{"formula": "SrZnF4", "sg": "C2/c", "case": "Lu substituting for Sr, 1 in 4", "xc": "r2SCAN meta-GGA", "net spin magnetization integrated over the cell [μ_B]": 1, "maximum local spin moment [μ_B]": 0.415}
{"formula": "9R-barium ruthenate", "sg": "R-3m, No. 166", "xc": "DFT-LDA", "electronic density of states near the Fermi level (within about 0.4 eV) [states/eV per atom]": 0.599}
{"formula": "CaCu6Sb4", "sg": "P3, No. 143", "case": "neutral Ca antisite on the Sb site (9-fold site), relative to the pure elements, supercell of 33 atoms", "xc": "r2SCAN meta-GGA", "E_f [eV]": -1.52}
{"formula": "Cu5Pt6Sb", "case": "(001) surface slab, approximately 12 Å thick, indexed in the ordered unit cell, with Au on the outermost Cu sites", "xc": "SOGGA", "electronic density of states near the Fermi level (within about 0.2 eV) [states/eV per atom]": 0.478}